Relaxed structures from a DFT study of atomic Cl adsorbed on Al-terminated Al3Ti(110) precovered with 11.4 Cl per nm²

They can include metastable forms and reference structures, such as a clean host or a free molecule. Learned potentials proposed many of the starting structures, and made any amorphous part.

A slab (Al66Cl16Ti18), relaxed in rev-vdW-DF2 with the first 48 atoms held:
100
Lattice="10.842 0 0 -2.7105 12.9145 0 0 0 25" pbc="T T F"
Al 1.355 2.152 6
Al 4.066 2.152 6
Al 6.776 2.152 6
Al 9.487 2.152 6
Al -1.355 6.457 6
Al 1.355 6.457 6
Al 4.066 6.457 6
Al 6.776 6.457 6
Al -1.355 10.762 6
Al 1.355 10.762 6
Al 4.066 10.762 6
Al 6.776 10.762 6
Al 0 0 7.355
Ti 2.711 0 7.355
Al 5.421 0 7.355
Ti 8.132 0 7.355
Ti 0 4.305 7.355
Al 2.71 4.305 7.355
Ti 5.421 4.305 7.355
Al 8.132 4.305 7.355
Al 0 8.61 7.355
Ti 2.711 8.61 7.355
Al 5.421 8.61 7.355
Ti 8.131 8.61 7.355
Al 1.355 2.152 8.71
Al 4.066 2.152 8.71
Al 6.776 2.152 8.71
Al 9.487 2.152 8.71
Al -1.355 6.457 8.71
Al 1.355 6.457 8.71
Al 4.066 6.457 8.71
Al 6.776 6.457 8.71
Al -1.355 10.762 8.71
Al 1.355 10.762 8.71
Al 4.066 10.762 8.71
Al 6.776 10.762 8.71
Ti 0 0 10.066
Al 2.711 0 10.066
Ti 5.421 0 10.066
Al 8.132 0 10.066
Al 0 4.305 10.066
Ti 2.71 4.305 10.066
Al 5.421 4.305 10.066
Ti 8.132 4.305 10.066
Ti 0 8.61 10.066
Al 2.711 8.61 10.066
Ti 5.421 8.61 10.066
Al 8.131 8.61 10.066
Al 4.043 6.421 11.33
Al 1.341 2.135 11.389
Al 6.758 2.139 11.41
Al -1.327 6.459 11.371
Al 1.347 10.735 11.404
Al 6.779 10.777 11.42
Al 4.062 2.166 11.483
Al 9.489 2.165 11.467
Al 1.367 6.421 11.517
Al -1.37 10.79 11.475
Al 4.062 10.783 11.539
Al 6.82 6.456 11.552
Ti 8.104 0.049 12.73
Al 0.027 0.058 12.746
Al 5.31 8.45 12.69
Ti -0.024 12.912 12.725
Al 8.074 4.188 12.827
Ti -0.077 4.276 12.805
Al 2.646 4.254 12.793
Ti 5.356 4.361 12.773
Al 0.042 8.552 12.79
Ti 2.656 8.575 12.777
Ti 8.134 8.707 12.757
Al 2.716 12.901 12.804
Al 9.124 6.342 13.911
Al 3.903 6.461 13.994
Al 1.175 2.205 14.063
Al 6.375 2.298 14.117
Al 1.346 10.924 14.071
Al 6.724 11.229 14.137
Cl 6.414 9.025 14.715
Al -1.201 11.551 14.747
Al 6.333 5.586 14.801
Cl 3.177 1.294 14.854
Cl 8.382 1.382 14.919
Al 1.572 7.51 14.939
Cl -1.349 9.203 14.874
Al 4.214 11.897 14.876
Cl 3.257 9.786 15.018
Al 4.166 3.575 15.056
Cl 0.236 5.617 15.059
Al 9.756 3.237 15.206
Cl 8.046 6.535 15.965
Cl 0.464 1.853 16.244
Cl 4.864 6.722 16.22
Cl 7.847 11.587 16.192
Cl 0.565 11.274 16.306
Cl 5.712 2.418 16.38
Cl 2.811 4.203 16.605
Cl 1.384 7.907 17.024
Cl 4.142 12.169 16.994
Cl 8.857 3.765 17.084

A slab (Al66Cl16Ti18), relaxed in rev-vdW-DF2 with the first 48 atoms held:
100
Lattice="10.842 0 0 -2.7105 12.9145 0 0 0 25" pbc="T T F"
Al 1.355 2.152 6
Al 4.066 2.152 6
Al 6.776 2.152 6
Al 9.487 2.152 6
Al -1.355 6.457 6
Al 1.355 6.457 6
Al 4.066 6.457 6
Al 6.776 6.457 6
Al -1.355 10.762 6
Al 1.355 10.762 6
Al 4.066 10.762 6
Al 6.776 10.762 6
Al 0 0 7.355
Ti 2.711 0 7.355
Al 5.421 0 7.355
Ti 8.132 0 7.355
Ti 0 4.305 7.355
Al 2.71 4.305 7.355
Ti 5.421 4.305 7.355
Al 8.132 4.305 7.355
Al 0 8.61 7.355
Ti 2.711 8.61 7.355
Al 5.421 8.61 7.355
Ti 8.131 8.61 7.355
Al 1.355 2.152 8.71
Al 4.066 2.152 8.71
Al 6.776 2.152 8.71
Al 9.487 2.152 8.71
Al -1.355 6.457 8.71
Al 1.355 6.457 8.71
Al 4.066 6.457 8.71
Al 6.776 6.457 8.71
Al -1.355 10.762 8.71
Al 1.355 10.762 8.71
Al 4.066 10.762 8.71
Al 6.776 10.762 8.71
Ti 0 0 10.066
Al 2.711 0 10.066
Ti 5.421 0 10.066
Al 8.132 0 10.066
Al 0 4.305 10.066
Ti 2.71 4.305 10.066
Al 5.421 4.305 10.066
Ti 8.132 4.305 10.066
Ti 0 8.61 10.066
Al 2.711 8.61 10.066
Ti 5.421 8.61 10.066
Al 8.131 8.61 10.066
Al 6.788 6.422 11.347
Al 1.372 2.127 11.351
Al 4.07 6.476 11.417
Al 1.354 10.751 11.432
Al 4.071 2.185 11.519
Al 6.768 2.191 11.514
Al 9.509 2.166 11.463
Al 1.384 6.476 11.488
Al 9.487 6.451 11.457
Al -1.358 10.739 11.528
Al 4.058 10.809 11.477
Al 6.748 10.77 11.491
Ti -0.011 4.326 12.737
Al 2.69 4.259 12.731
Ti 5.414 4.346 12.745
Al 5.45 8.464 12.738
Ti 8.123 8.528 12.726
Ti 2.654 0 12.751
Al 5.399 0.048 12.772
Ti 8.138 0.048 12.753
Al -0.017 0.09 12.777
Al 8.154 4.375 12.811
Ti 2.725 8.613 12.783
Al 0.011 8.548 12.888
Al 1.112 2.278 13.936
Al 6.749 6.488 14.047
Al 4.019 6.252 14.206
Al 1.288 10.904 14.159
Al -1.289 11.453 14.62
Al 4.169 11.701 14.748
Cl 4.258 9.44 14.785
Cl 7.698 9.933 14.815
Cl 8.15 1.625 14.9
Al 4.061 3.396 14.899
Al 6.647 3.522 14.938
Cl 0.134 5.796 14.935
Al 9.196 7.387 14.872
Al 1.769 7.626 15.004
Al 6.74 12.129 15.008
Cl 2.888 1.349 15.104
Al 9.76 3.44 15.073
Cl 5.549 6.822 16.014
Cl -0.137 10.156 16.044
Cl 2.393 11.864 16.092
Cl 2.958 4.741 16.258
Cl 8.114 4.459 16.425
Cl -2.321 12.565 16.398
Cl 5.451 2.554 16.664
Cl 0.08 2.844 16.806
Cl 5.474 11.698 16.834
Cl 8.99 7.585 16.994
Cl 1.968 7.904 17.101

A slab (Al66Cl17Ti18), relaxed in rev-vdW-DF2 with the first 48 atoms held:
101
Lattice="10.842 0 0 -2.7105 12.9145 0 0 0 25" pbc="T T F"
Al 1.355 2.152 6
Al 4.066 2.152 6
Al 6.776 2.152 6
Al 9.487 2.152 6
Al -1.355 6.457 6
Al 1.355 6.457 6
Al 4.066 6.457 6
Al 6.776 6.457 6
Al -1.355 10.762 6
Al 1.355 10.762 6
Al 4.066 10.762 6
Al 6.776 10.762 6
Al 0 0 7.355
Ti 2.711 0 7.355
Al 5.421 0 7.355
Ti 8.132 0 7.355
Ti 0 4.305 7.355
Al 2.71 4.305 7.355
Ti 5.421 4.305 7.355
Al 8.132 4.305 7.355
Al 0 8.61 7.355
Ti 2.711 8.61 7.355
Al 5.421 8.61 7.355
Ti 8.131 8.61 7.355
Al 1.355 2.152 8.71
Al 4.066 2.152 8.71
Al 6.776 2.152 8.71
Al 9.487 2.152 8.71
Al -1.355 6.457 8.71
Al 1.355 6.457 8.71
Al 4.066 6.457 8.71
Al 6.776 6.457 8.71
Al -1.355 10.762 8.71
Al 1.355 10.762 8.71
Al 4.066 10.762 8.71
Al 6.776 10.762 8.71
Ti 0 0 10.066
Al 2.711 0 10.066
Ti 5.421 0 10.066
Al 8.132 0 10.066
Al 0 4.305 10.066
Ti 2.71 4.305 10.066
Al 5.421 4.305 10.066
Ti 8.132 4.305 10.066
Ti 0 8.61 10.066
Al 2.711 8.61 10.066
Ti 5.421 8.61 10.066
Al 8.131 8.61 10.066
Al 6.813 10.778 11.349
Al 4.101 2.122 11.354
Al 1.326 6.474 11.373
Al -1.369 10.783 11.366
Al 1.353 10.776 11.441
Al 6.792 2.146 11.461
Al 1.392 2.153 11.491
Al 9.48 2.184 11.525
Al 4.044 6.434 11.451
Al 6.76 6.434 11.497
Al -1.356 6.541 11.524
Al 4.086 10.765 11.494
Ti 2.646 8.593 12.706
Al -0.039 8.793 12.726
Ti 0.011 12.879 12.738
Al 5.418 0.047 12.8
Ti 5.424 4.255 12.752
Al 2.695 4.429 12.759
Al 5.301 8.525 12.768
Ti 8.025 8.642 12.821
Ti 5.434 12.907 12.812
Ti 0.019 4.424 12.873
Al 8.151 4.501 12.863
Al 8.125 12.841 12.859
Al 3.709 2.304 13.846
Al 6.33 10.701 13.841
Al 1.141 6.721 14.003
Al 7.495 2.191 14.12
Al -1.135 10.81 14.071
Cl 0.157 2.677 14.583
Al 6.743 7.053 14.693
Cl 4.94 5.568 14.834
Cl 2.764 10.038 14.86
Al 1.181 11.908 14.945
Al 3.631 7.551 14.959
Al 4.189 12.045 14.98
Al 9.57 5.528 15.107
Cl 2.539 0.967 15.189
Cl 5.487 2.66 15.212
Cl 7.932 9.866 15.284
Al 9.325 0.421 15.397
Al 1.381 4.41 15.536
Cl -0.611 7.607 15.642
Cl 5.402 8.255 16.319
Cl -0.114 10.736 16.347
Cl 8.3 2.276 16.375
Cl 7.658 5.782 16.399
Cl 2.548 12.716 16.56
Cl 2.412 6.92 16.707
Cl 0.095 0.208 16.812
Cl 2.896 3.631 16.827
Cl 5.439 11.63 16.816
Cl -0.258 4.696 17.075

A slab (Al66Cl17Ti18), relaxed in rev-vdW-DF2 with the first 48 atoms held:
101
Lattice="10.842 0 0 -2.7105 12.9145 0 0 0 25" pbc="T T F"
Al 1.355 2.152 6
Al 4.066 2.152 6
Al 6.776 2.152 6
Al 9.487 2.152 6
Al -1.355 6.457 6
Al 1.355 6.457 6
Al 4.066 6.457 6
Al 6.776 6.457 6
Al -1.355 10.762 6
Al 1.355 10.762 6
Al 4.066 10.762 6
Al 6.776 10.762 6
Al 0 0 7.355
Ti 2.711 0 7.355
Al 5.421 0 7.355
Ti 8.132 0 7.355
Ti 0 4.305 7.355
Al 2.71 4.305 7.355
Ti 5.421 4.305 7.355
Al 8.132 4.305 7.355
Al 0 8.61 7.355
Ti 2.711 8.61 7.355
Al 5.421 8.61 7.355
Ti 8.131 8.61 7.355
Al 1.355 2.152 8.71
Al 4.066 2.152 8.71
Al 6.776 2.152 8.71
Al 9.487 2.152 8.71
Al -1.355 6.457 8.71
Al 1.355 6.457 8.71
Al 4.066 6.457 8.71
Al 6.776 6.457 8.71
Al -1.355 10.762 8.71
Al 1.355 10.762 8.71
Al 4.066 10.762 8.71
Al 6.776 10.762 8.71
Ti 0 0 10.066
Al 2.711 0 10.066
Ti 5.421 0 10.066
Al 8.132 0 10.066
Al 0 4.305 10.066
Ti 2.71 4.305 10.066
Al 5.421 4.305 10.066
Ti 8.132 4.305 10.066
Ti 0 8.61 10.066
Al 2.711 8.61 10.066
Ti 5.421 8.61 10.066
Al 8.131 8.61 10.066
Al 1.322 6.457 11.334
Al 4.078 2.134 11.424
Al 6.785 2.126 11.409
Al 4.074 6.409 11.406
Al 6.772 6.433 11.373
Al 6.801 10.779 11.417
Al 9.51 2.184 11.461
Al 9.464 6.469 11.458
Al 4.116 10.733 11.513
Al -1.349 10.767 11.518
Al 1.341 10.756 11.481
Al 1.368 2.189 11.56
Ti 5.39 4.313 12.685
Al 8.067 4.28 12.707
Ti -0.019 4.39 12.71
Ti 2.799 8.474 12.655
Ti 2.726 0.041 12.845
Al 0.014 0.098 12.831
Al 2.68 4.43 12.761
Al 0.067 8.503 12.756
Ti 8.101 0.01 12.892
Al 5.517 8.394 12.858
Ti 8.208 8.563 12.859
Al 2.68 12.806 12.903
Al 6.936 6.277 14.046
Al 1.537 6.527 13.988
Al 6.735 10.734 14.046
Al 6.632 2.18 14.068
Al 3.816 2.292 14.076
Al 9.521 2.127 14.218
Al -1.031 10.817 14.226
Cl 2.569 9.691 14.648
Al -1.283 6.793 14.689
Al 3.956 7.293 14.831
Al 4.072 11.404 14.85
Cl -0.297 4.494 15.024
Cl 5.097 5.188 15.025
Al 1.622 1.077 15.093
Cl 8.435 8.749 15.329
Al 1.05 12.268 15.377
Cl 8.15 0.132 15.576
Cl 7.971 3.1 15.68
Cl 2.516 3.335 15.691
Cl 8.14 11.606 15.722
Cl 5.24 1.864 15.906
Cl 5.498 9.9 15.875
Cl 0.504 7.122 16.082
Cl 7.936 6.056 16.218
Cl 0.085 10.282 16.184
Cl -0.178 1.746 16.262
Cl 2.842 11.808 16.794
Cl 3.761 7.371 16.973
Cl 2.602 0.396 17.117

A slab (Al66Cl17Ti18), relaxed in rev-vdW-DF2 with the first 48 atoms held:
101
Lattice="10.842 0 0 -2.7105 12.9145 0 0 0 25" pbc="T T F"
Al 1.355 2.152 6
Al 4.066 2.152 6
Al 6.776 2.152 6
Al 9.487 2.152 6
Al -1.355 6.457 6
Al 1.355 6.457 6
Al 4.066 6.457 6
Al 6.776 6.457 6
Al -1.355 10.762 6
Al 1.355 10.762 6
Al 4.066 10.762 6
Al 6.776 10.762 6
Al 0 0 7.355
Ti 2.711 0 7.355
Al 5.421 0 7.355
Ti 8.132 0 7.355
Ti 0 4.305 7.355
Al 2.71 4.305 7.355
Ti 5.421 4.305 7.355
Al 8.132 4.305 7.355
Al 0 8.61 7.355
Ti 2.711 8.61 7.355
Al 5.421 8.61 7.355
Ti 8.131 8.61 7.355
Al 1.355 2.152 8.71
Al 4.066 2.152 8.71
Al 6.776 2.152 8.71
Al 9.487 2.152 8.71
Al -1.355 6.457 8.71
Al 1.355 6.457 8.71
Al 4.066 6.457 8.71
Al 6.776 6.457 8.71
Al -1.355 10.762 8.71
Al 1.355 10.762 8.71
Al 4.066 10.762 8.71
Al 6.776 10.762 8.71
Ti 0 0 10.066
Al 2.711 0 10.066
Ti 5.421 0 10.066
Al 8.132 0 10.066
Al 0 4.305 10.066
Ti 2.71 4.305 10.066
Al 5.421 4.305 10.066
Ti 8.132 4.305 10.066
Ti 0 8.61 10.066
Al 2.711 8.61 10.066
Ti 5.421 8.61 10.066
Al 8.131 8.61 10.066
Al 6.76 2.179 11.414
Al 9.497 2.189 11.393
Al 4.07 6.442 11.374
Al 1.324 6.472 11.376
Al 6.766 6.451 11.435
Al -1.356 10.737 11.441
Al 4.054 2.142 11.489
Al 1.349 2.168 11.48
Al 9.46 6.468 11.466
Al 1.334 10.731 11.482
Al 4.039 10.738 11.488
Al 6.781 10.755 11.54
Ti 2.678 0.031 12.708
Ti 8.086 0.125 12.693
Ti 5.4 4.24 12.741
Ti 0.02 4.285 12.718
Ti 2.715 8.534 12.741
Al 5.366 0.024 12.812
Al 10.773 0.062 12.782
Al 8.188 4.176 12.781
Al 0.024 8.595 12.816
Al 5.412 8.569 12.848
Al 2.721 4.275 12.875
Ti 8.113 8.56 12.897
Al 1.407 6.386 14.047
Al 3.997 6.511 14.032
Al 6.809 6.335 14.142
Al -1.446 10.757 14.102
Al 9.762 2.191 14.219
Al -1.255 6.194 14.21
Al 1.777 10.551 14.169
Al 3.865 2.333 14.592
Al 6.967 1.45 14.743
Cl 4.983 11.736 14.695
Al 6.595 10.048 14.847
Cl 2.224 0.756 14.902
Cl 5.896 3.583 15.056
Cl 8.301 8.592 15.507
Cl 7.951 11.671 15.733
Cl 0.183 7.076 15.823
Cl 0.115 10.613 15.783
Cl 8.202 5.48 15.88
Cl 5.229 6.461 15.913
Cl 5.117 0.893 16.023
Cl 2.839 3.589 16.268
Cl 8.407 1.846 16.399
Al 0.569 2.929 16.434
Al 3.23 9.396 16.352
Cl 5.522 9.484 16.777
Cl 2.736 7.65 17.487
Cl 2.748 11.068 17.609
Cl 0.749 1.204 17.693
Cl -0.14 4.466 17.717

A slab (Al66Cl17Ti18), relaxed in rev-vdW-DF2 with the first 48 atoms held:
101
Lattice="10.842 0 0 -2.7105 12.9145 0 0 0 25" pbc="T T F"
Al 1.355 2.152 6
Al 4.066 2.152 6
Al 6.776 2.152 6
Al 9.487 2.152 6
Al -1.355 6.457 6
Al 1.355 6.457 6
Al 4.066 6.457 6
Al 6.776 6.457 6
Al -1.355 10.762 6
Al 1.355 10.762 6
Al 4.066 10.762 6
Al 6.776 10.762 6
Al 0 0 7.355
Ti 2.711 0 7.355
Al 5.421 0 7.355
Ti 8.132 0 7.355
Ti 0 4.305 7.355
Al 2.71 4.305 7.355
Ti 5.421 4.305 7.355
Al 8.132 4.305 7.355
Al 0 8.61 7.355
Ti 2.711 8.61 7.355
Al 5.421 8.61 7.355
Ti 8.131 8.61 7.355
Al 1.355 2.152 8.71
Al 4.066 2.152 8.71
Al 6.776 2.152 8.71
Al 9.487 2.152 8.71
Al -1.355 6.457 8.71
Al 1.355 6.457 8.71
Al 4.066 6.457 8.71
Al 6.776 6.457 8.71
Al -1.355 10.762 8.71
Al 1.355 10.762 8.71
Al 4.066 10.762 8.71
Al 6.776 10.762 8.71
Ti 0 0 10.066
Al 2.711 0 10.066
Ti 5.421 0 10.066
Al 8.132 0 10.066
Al 0 4.305 10.066
Ti 2.71 4.305 10.066
Al 5.421 4.305 10.066
Ti 8.132 4.305 10.066
Ti 0 8.61 10.066
Al 2.711 8.61 10.066
Ti 5.421 8.61 10.066
Al 8.131 8.61 10.066
Al 4.072 2.124 11.393
Al 6.774 2.179 11.428
Al 9.513 2.196 11.38
Al 1.31 6.489 11.38
Al 4.059 6.469 11.394
Al 6.756 6.459 11.45
Al -1.351 10.735 11.358
Al 1.357 10.727 11.4
Al 1.392 2.162 11.509
Al 9.459 6.456 11.455
Al 4.049 10.748 11.501
Al 6.81 10.768 11.518
Ti 8.108 0.098 12.684
Ti 5.378 4.252 12.736
Al 5.387 0.022 12.825
Al -0.021 0.099 12.812
Al 8.145 4.197 12.78
Ti 0.01 4.266 12.758
Al 2.715 4.436 12.825
Ti 2.7 8.596 12.789
Ti -0.006 12.882 12.796
Ti 8.119 8.55 12.933
Al -0.012 8.633 12.885
Al 5.434 8.61 12.906
Al 3.753 2.294 13.952
Al 1.404 6.493 14.026
Al 4.005 6.564 14.05
Al -1.454 10.86 13.997
Al 9.36 2.075 14.131
Al 1.428 10.708 14.087
Al 6.788 6.247 14.177
Al -1.321 6.309 14.191
Cl 5.321 11.695 14.657
Al 6.807 9.916 15.027
Al 6.825 1.003 15.05
Cl 5.583 3.104 15.1
Cl 0.343 3.245 15.063
Cl 2.611 0.89 15.183
Al 3.051 8.929 15.633
Cl 8.197 5.22 15.806
Cl 8.254 8.333 15.757
Cl 5.235 6.299 15.937
Cl 0.199 6.715 15.924
Cl 8.32 11.453 15.989
Cl 8.579 1.868 16.289
Cl 1.324 10.478 16.344
Cl 5.74 0.272 16.738
Cl 5.26 9.499 16.655
Cl 2.875 4.079 17.153
Cl 2.741 7.746 17.419
Al 0.977 3.301 17.653
Cl 0.852 1.264 18.124
Cl -0.467 4.542 18.516

A slab (Al66Cl17Ti18), relaxed in rev-vdW-DF2 with the first 48 atoms held:
101
Lattice="10.842 0 0 -2.7105 12.9145 0 0 0 25" pbc="T T F"
Al 1.355 2.152 6
Al 4.066 2.152 6
Al 6.776 2.152 6
Al 9.487 2.152 6
Al -1.355 6.457 6
Al 1.355 6.457 6
Al 4.066 6.457 6
Al 6.776 6.457 6
Al -1.355 10.762 6
Al 1.355 10.762 6
Al 4.066 10.762 6
Al 6.776 10.762 6
Al 0 0 7.355
Ti 2.711 0 7.355
Al 5.421 0 7.355
Ti 8.132 0 7.355
Ti 0 4.305 7.355
Al 2.71 4.305 7.355
Ti 5.421 4.305 7.355
Al 8.132 4.305 7.355
Al 0 8.61 7.355
Ti 2.711 8.61 7.355
Al 5.421 8.61 7.355
Ti 8.131 8.61 7.355
Al 1.355 2.152 8.71
Al 4.066 2.152 8.71
Al 6.776 2.152 8.71
Al 9.487 2.152 8.71
Al -1.355 6.457 8.71
Al 1.355 6.457 8.71
Al 4.066 6.457 8.71
Al 6.776 6.457 8.71
Al -1.355 10.762 8.71
Al 1.355 10.762 8.71
Al 4.066 10.762 8.71
Al 6.776 10.762 8.71
Ti 0 0 10.066
Al 2.711 0 10.066
Ti 5.421 0 10.066
Al 8.132 0 10.066
Al 0 4.305 10.066
Ti 2.71 4.305 10.066
Al 5.421 4.305 10.066
Ti 8.132 4.305 10.066
Ti 0 8.61 10.066
Al 2.711 8.61 10.066
Ti 5.421 8.61 10.066
Al 8.131 8.61 10.066
Al 1.361 2.157 11.291
Al 4.072 2.189 11.397
Al 9.539 2.155 11.434
Al 6.765 6.373 11.416
Al 9.44 6.398 11.42
Al 4.059 6.453 11.351
Al 6.772 2.175 11.455
Al 1.402 6.454 11.477
Al 1.376 10.821 11.522
Al 4.063 10.791 11.451
Al 6.746 10.751 11.488
Al -1.343 10.767 11.566
Ti 2.7 0.101 12.748
Ti 0.013 4.34 12.696
Al 5.42 8.408 12.742
Ti 2.723 8.633 12.717
Al 5.427 0.117 12.841
Ti 8.173 0.051 12.765
Al 2.738 4.205 12.812
Ti 5.413 4.212 12.82
Al -0.145 8.468 12.75
Ti 8.073 8.523 12.763
Al -2.674 12.875 12.767
Al 8.143 4.284 12.934
Al 1.201 2.295 13.831
Al 3.971 6.246 13.974
Al 6.687 6.39 14.133
Al 4.037 2.108 14.198
Al 0.849 11.223 14.462
Cl 8.366 1.717 14.604
Cl 4.285 9.418 14.629
Cl 0.184 5.815 14.742
Cl 1.217 8.892 14.711
Al 4.227 11.767 14.827
Al 9.21 7.283 14.851
Cl 7.736 9.832 14.89
Al 6.865 11.916 14.92
Al 9.95 3.547 15.14
Al 1.925 0.136 15.36
Al 6.27 3.357 15.556
Cl 3.126 6.639 16.085
Cl 2.426 11.584 16.134
Cl 10.775 0.289 16.436
Cl 8.212 4.457 16.391
Cl 3.178 1.678 16.47
Al 5.404 6.593 16.501
Cl -0.495 11.064 16.483
Cl 5.506 11.523 16.764
Cl 6.371 1.659 16.942
Cl 0.311 3.402 16.944
Cl -1.377 7.713 16.925
Cl 5.221 4.574 17.402
Cl 5.833 8.086 17.917

A slab (Al66Cl17Ti18), relaxed in rev-vdW-DF2 with the first 48 atoms held:
101
Lattice="10.842 0 0 -2.7105 12.9145 0 0 0 25" pbc="T T F"
Al 1.355 2.152 6
Al 4.066 2.152 6
Al 6.776 2.152 6
Al 9.487 2.152 6
Al -1.355 6.457 6
Al 1.355 6.457 6
Al 4.066 6.457 6
Al 6.776 6.457 6
Al -1.355 10.762 6
Al 1.355 10.762 6
Al 4.066 10.762 6
Al 6.776 10.762 6
Al 0 0 7.355
Ti 2.711 0 7.355
Al 5.421 0 7.355
Ti 8.132 0 7.355
Ti 0 4.305 7.355
Al 2.71 4.305 7.355
Ti 5.421 4.305 7.355
Al 8.132 4.305 7.355
Al 0 8.61 7.355
Ti 2.711 8.61 7.355
Al 5.421 8.61 7.355
Ti 8.131 8.61 7.355
Al 1.355 2.152 8.71
Al 4.066 2.152 8.71
Al 6.776 2.152 8.71
Al 9.487 2.152 8.71
Al -1.355 6.457 8.71
Al 1.355 6.457 8.71
Al 4.066 6.457 8.71
Al 6.776 6.457 8.71
Al -1.355 10.762 8.71
Al 1.355 10.762 8.71
Al 4.066 10.762 8.71
Al 6.776 10.762 8.71
Ti 0 0 10.066
Al 2.711 0 10.066
Ti 5.421 0 10.066
Al 8.132 0 10.066
Al 0 4.305 10.066
Ti 2.71 4.305 10.066
Al 5.421 4.305 10.066
Ti 8.132 4.305 10.066
Ti 0 8.61 10.066
Al 2.711 8.61 10.066
Ti 5.421 8.61 10.066
Al 8.131 8.61 10.066
Al 4.058 10.77 11.319
Al 6.739 2.171 11.372
Al 9.482 2.17 11.36
Al 4.053 6.44 11.372
Al 1.375 6.462 11.426
Al -1.353 10.759 11.411
Al 1.333 2.127 11.547
Al 4.046 2.115 11.484
Al -1.326 6.476 11.506
Al 6.758 6.467 11.488
Al 1.374 10.746 11.528
Al 6.771 10.802 11.498
Ti 8.12 0.078 12.735
Ti 2.757 8.611 12.742
Al 5.406 0.088 12.84
Ti 0.023 4.306 12.779
Ti 5.447 4.274 12.846
Al 2.687 4.363 12.817
Al 0.003 8.624 12.83
Al 5.442 8.703 12.79
Ti 8.109 8.662 12.777
Al -2.703 12.883 12.796
Ti -0.001 12.861 12.818
Al 8.146 4.306 12.859
Al 4.139 10.84 13.787
Al 4.454 6.512 13.93
Al 6.871 2.126 14.031
Al 9.598 2.092 14.006
Al 1.209 6.499 14.157
Al -1.445 10.716 14.207
Al 1.182 11.374 14.725
Cl 8.054 7.175 14.797
Al -1.09 5.338 14.915
Al 0.999 3.231 15.035
Cl 4.191 3.471 15.03
Al 6.902 9.904 15.007
Cl 2.344 1.099 15.151
Cl 2.835 9.701 15.191
Cl 5.417 11.988 15.18
Al 6.569 5.263 15.274
Cl 3.008 6.58 15.653
Cl -0.055 9.903 15.988
Cl 10.113 1.681 16.137
Cl 0.006 6.828 16.218
Cl 8.212 11.417 16.164
Cl 6.598 1.889 16.332
Al 4.322 1.67 16.501
Cl 8.487 4.53 16.554
Cl 5.852 8.966 16.627
Cl 1.895 12.349 16.745
Cl 1.461 3.934 16.999
Cl 5.615 5.58 17.175
Cl 3.887 2.236 18.464

A slab (Al66Cl17Ti18), relaxed in rev-vdW-DF2 with the first 48 atoms held:
101
Lattice="10.842 0 0 -2.7105 12.9145 0 0 0 25" pbc="T T F"
Al 1.355 2.152 6
Al 4.066 2.152 6
Al 6.776 2.152 6
Al 9.487 2.152 6
Al -1.355 6.457 6
Al 1.355 6.457 6
Al 4.066 6.457 6
Al 6.776 6.457 6
Al -1.355 10.762 6
Al 1.355 10.762 6
Al 4.066 10.762 6
Al 6.776 10.762 6
Al 0 0 7.355
Ti 2.711 0 7.355
Al 5.421 0 7.355
Ti 8.132 0 7.355
Ti 0 4.305 7.355
Al 2.71 4.305 7.355
Ti 5.421 4.305 7.355
Al 8.132 4.305 7.355
Al 0 8.61 7.355
Ti 2.711 8.61 7.355
Al 5.421 8.61 7.355
Ti 8.131 8.61 7.355
Al 1.355 2.152 8.71
Al 4.066 2.152 8.71
Al 6.776 2.152 8.71
Al 9.487 2.152 8.71
Al -1.355 6.457 8.71
Al 1.355 6.457 8.71
Al 4.066 6.457 8.71
Al 6.776 6.457 8.71
Al -1.355 10.762 8.71
Al 1.355 10.762 8.71
Al 4.066 10.762 8.71
Al 6.776 10.762 8.71
Ti 0 0 10.066
Al 2.711 0 10.066
Ti 5.421 0 10.066
Al 8.132 0 10.066
Al 0 4.305 10.066
Ti 2.71 4.305 10.066
Al 5.421 4.305 10.066
Ti 8.132 4.305 10.066
Ti 0 8.61 10.066
Al 2.711 8.61 10.066
Ti 5.421 8.61 10.066
Al 8.131 8.61 10.066
Al 9.446 6.438 11.3
Al 4.042 2.15 11.359
Al 6.785 6.403 11.427
Al 1.366 10.794 11.38
Al 4.056 10.795 11.387
Al 6.749 2.147 11.489
Al 1.379 2.163 11.48
Al 9.519 2.178 11.45
Al 1.346 6.487 11.497
Al 4.065 6.459 11.536
Al -1.374 10.769 11.515
Al 6.776 10.776 11.471
Al 5.473 8.634 12.677
Ti 5.424 12.909 12.749
Al 0.015 0.023 12.807
Al 2.76 4.294 12.819
Ti 0.047 4.392 12.772
Al 8.161 4.379 12.828
Ti 8.119 8.531 12.758
Ti 2.683 8.655 12.765
Al -0.007 8.826 12.791
Al 2.715 12.856 12.751
Ti 5.449 4.279 12.9
Ti -0.006 12.895 12.855
Al -0.982 6.598 13.771
Al 4.377 2.142 13.905
Al 6.184 6.513 14.081
Al 1.331 10.844 14.086
Al 0.911 2.303 14.171
Cl 4.359 9.567 14.423
Cl 8.504 1.681 14.548
Al -1.207 11.175 14.735
Al 1.314 5.586 14.774
Cl 7.596 9.878 14.822
Al 6.737 3.123 14.903
Cl 2.19 7.613 14.987
Al 6.694 11.994 14.972
Al 3.99 12.36 15.131
Cl 8.161 7.03 15.217
Cl 2.799 1.343 15.327
Al 9.92 4.109 15.302
Al 4.685 4.823 15.682
Cl -0.352 9.634 16.108
Cl 5.206 6.999 16.202
Cl 2.322 11.171 16.15
Cl 5.958 1.294 16.31
Cl 2.584 4.686 16.438
Cl -2.308 12.313 16.433
Cl 0.1 2.48 16.506
Cl 8.051 4.025 16.581
Cl -0.177 5.878 16.689
Cl 5.443 11.749 16.895
Cl 5.234 4.004 17.654
